First-principles data

| Formula | Space group | System | Functional | net spin magnetization integrated over the cell [μ_B] | Largest local spin magnetic moment μ$_{spin}$ [μ_B] |
|---|---|---|---|---|---|
| NiB$_{2}$SiO$_{6}$ | No. 148 | Fe substitutional on Ni (Fe$_\text{Ni}$), 1/7 substitution | GAM | 16 | 3.764 |